We ran ωB97M-V/SMD//B3LYP-D4 with no outer waters on the aqueous [Sc(H3SiO4)(H2O)5]²⁺ ion (octahedral, singlet, ligand bound by 1 O, protonated at O ×3; ligand, in any protonation state: silicate) and found that its WBI(Sc–O_ligand) is 0.78, its lowest Sc–OH2 Wiberg bond index is 0.33 and its Sc–H₂O Wiberg bond order (highest value) is 0.37.
We ran r2SCAN+rVV10 on the reaction [C2H3O2]* + Ru(acac)3 → acac* + [C2H3O2]Ru(acac)2 (Ru(acac)3 = tris(acetylacetonato)ruthenium) at a full inhibitor layer of acetic acid (bound by AcOH + OH* → C2H3O2* + H2O; 3.4 per nm²), less one molecule per cell, on amorphous SiO2 with 4.1 OH per nm² (1.45 nm² cell) (remark: one patch of a glass that a learned potential made; the slab has a lower form) and found that its r_TS(Ru–O), shortest of 3 reacting contacts is 2.08 Å, its reacting ruthenium–oxygen distance at the transition state, longest of 3 is 3.06 Å, its smaller reactive O-Si separation at the transition state is 1.68 Å and its longer of the two reacting O-Si distances at the TS is 2.28 Å.
When the reaction [C2H3O2]* + Mo(NtBu)2(NMe2)2 → NMe2* + [C2H3O2]Mo(NtBu)2(NMe2)* (Mo(NtBu)2(NMe2)2 = bis(tert-butylimido)bis(dimethylamido)molybdenum) at a full inhibitor layer of acetic acid (bound by AcOH → C2H3O2* + ½ H2; 5.6 per nm²) on clean TiN(100) surface (1.78 nm² cell) is calculated with r2SCAN+rVV10 (remark: not checked against measurements; from a constrained structure, not a true saddle; its electronic state is in doubt), the barrier height measured from the adsorbed state is 3.91 eV.
When a Ga atom (bonded to 4 O; to 5 O without the defect; 2.86 Å from the defect) at an O vacancy holding two H (charge 0; as two H on metals; the missing O was bonded to 1 Ga and 3 Zn; nearest metals Zn at 1.7 Å, Zn at 1.9 Å, Zn at 2.5 Å, Ga at 3.1 Å and In at 3.4 Å) in amorphous InGaZnO4 is calculated with DFT-r2SCAN (remark: not checked against measurements; a learned potential made the glass; with the core hole its sign may differ), the initial-state contribution to the Ga 1s binding energy shift from the average over Ga atoms in the defect-free film is -0.03 eV and the initial-state ΔBE(Ga 1s) vs. the same atom without the defect is -0.12 eV.
When cyclo-[C(CHCH3)CCCHCH] on Si-terminated NiSi2(111) is calculated with RPBE//rev-vdW-DF2 (remark: the same calculation in rev-vdW-DF2 missed its lab check), the formation energy (reference species: CH4(g), H2(g)) is 9.67 eV.
When the reaction La(acac)3* + 3 H* (on O) → La vacancy holding 3 H + La(acac)3(g) at a top La atom (originally bonded to 6 O) on pristine hexagonal La2O3(0001) (1.20 nm² cell) is calculated with HSE06-D3(BJ)//r2SCAN+rVV10 (remark: not checked against measurements; a state may be metastable; crowded by its periodic images), the energy cost of releasing the etch product from the surface into the gas phase is 5.01 eV.
When the reaction SiH3N(C(CH3)(NCH(CH3)2))(CH(CH3)2)* → iPr-amd* + SiH3* on Co(0001) (iPr-amd: N,N'-diisopropylacetamidinate) is calculated with harmonic transition-state theory on r2SCAN+rVV10//rev-vdW-DF2 (remark: the same calculation in rev-vdW-DF2 missed its lab check on barriers; the path may rise further; it probably has a faster way to split; only an estimate, as no saddle converged; further bonds break past the saddle), the 200 °C forward rate constant, log10(k/s⁻¹) is 9.0, the 300 °C forward rate constant, log10(k/s⁻¹) is 9.4, the 400 °C forward rate constant, log10(k/s⁻¹) is 9.7, the log10 of the site-normalized backward rate constant in s⁻¹ at unit coverages, 300 °C is -10.1 and the log10 of the reactive sticking probability at 300 °C is -2.3.
When oxygen vacancy near the a-Al2O3/a-InGaZn4O7 interface (0.4 Å into the amorphous Al2O3 from interface 2, total charge +2, reaction: H in the O vacancy + H on a nearby anion → the vacancy + H2) is calculated with HISS (remark: one path at one site in one model; not checked against measurements), the energy of reaction (final minus initial state) is 0.73 eV.
When the CpMo(CO)3H/purge/O3/purge/H2/purge sequence for thermal ALD of Mo on Mo(110) (doses: 10 Pa for 2 s then 100 Pa for 10 s then 100 Pa for 10 s, with 5 s purges) is calculated with a mean-field microkinetic model on rev-vdW-DF2 (worse than guessing on published processes) (remark: this model missed its lab check; the model has no sink for the precursor's carbon, so any that stays limits growth; saturation is unsure, as dense layers rebuild the surface; self-limited growth), the net Mo deposition per ALD cycle at 400 °C is 3.8 atoms/nm².
We ran RPBE-D3//r2SCAN+rVV10 on GeH4 adsorbed on amorphous Al2O3 with 7.2 F per nm² (coverage 0.90 per nm², intact) (remark: not checked against measurements; one small patch, and a learned potential made the glass; the surface is metastable, as it has a lower form) and found that its adsorption energy, defined as E(adsorbate/surface) − E(surface) − E(free adsorbate) is -0.43 eV.
We ran r2SCAN+rVV10//rev-vdW-DF2 on *CH3NH2 → *CH2NH2 + *H on the Al/Ni-terminated NiAl(110) facet (remark: not checked against measurements) and found that its ΔE_rxn (species adsorbed separately) is 0.49 eV.
We ran RPBE on rescaled r2SCAN geometries on a freestanding 0.75 nm (101) film of copper dialuminide (I4/mcm, tetragonal) (12 atomic layers, both faces Al-terminated and cut 0.34 Å above the next Cu layer, with 4.3 H atoms/nm² adsorbed in an ordered layer on the top face) (remark: not checked against measurements) and found that its [E(slab + n H) − E(slab) − (n/2) E(H2)]/n without ZPE is -0.18 eV.
When RuO3/RuAl(100) (Al-terminated) is calculated with rev-vdW-DF2 (remark: this method missed its lab check on binding energies), the harmonic Gibbs free energy of adsorption at 10 Pa and 200 °C is -5.11 eV, the harmonic Gibbs free energy of adsorption at 10 Pa and 300 °C is -4.82 eV and the harmonic Gibbs free energy of adsorption at 10 Pa and 400 °C is -4.52 eV.
When the protolytic cleavage of a ligand from WCl6 by CH3CH(CH3)OH yielding W(CH3CH(CH3)O)Cl5 and HCl in the gas phase is calculated with ωB97X-D3(BJ), the r(W–Cl) of the reacting bond in the first reactant is 2.27 Å, the MBO of the reacting W–Cl bond in reactant 1 is 1.17, the atomic charge of W in the first reactant from Hirshfeld population analysis is 0.57 e, the length of the reacting H–O bond in the second reactant is 0.96 Å and the Mayer bond order of the reacting H-O bond in the second reactant is 0.98.
We ran ωB97X-D3(BJ) on gaseous TaCl4(acac)⁻ (doublet, anion of: (acetylacetonato)tetrachlorotantalum) and found that its maximum Cl-Ta-O angle is 174 ° and its bond angle ∠(O–Ta–O) is 84 °.
We ran harmonic transition-state theory on RPBE//rev-vdW-DF2 on the reaction Al(CH3)2Br* → Al(CH3)2* + Br* on Al-terminated Al3Ta(110) and found that its 200 °C forward rate constant, log10(k/s⁻¹) is 8.3, its 300 °C forward rate constant, log10(k/s⁻¹) is 9.0, its 400 °C forward rate constant, log10(k/s⁻¹) is 9.5, its log10 of the site-normalized backward rate constant in s⁻¹ at unit coverages, 300 °C is 10.1 and its log10 of the reactive sticking probability at 300 °C is -3.9.